DFT results

HSE06-D3(BJ)//r2SCAN+rVV10 run on five-coordinate site of α-AlF3(01-12), reaction Al* + 3 F* + 2 CH3COOH(g) → Al vacancy + AlF(CH3COO)2(g) + 2 HF(g) at a top Al atom (originally bonded to 5 F), 1.92 nm² supercell (remark: r2SCAN+rVV10 missed its lab check on which materials etch) finished: overall reaction energy per atom removed = 4.79 eV
RPBE//r2SCAN+rVV10 run on SnF4(001), reaction Sn* + 4 F* + 2 HI(g) → Sn vacancy + SnF2I2(g) + 2 HF(g) at a top Sn atom (originally bonded to 6 F), 1.65 nm² cell (remark: r2SCAN+rVV10 missed its lab check on which materials etch) finished: overall reaction energy per atom removed = 0.12 eV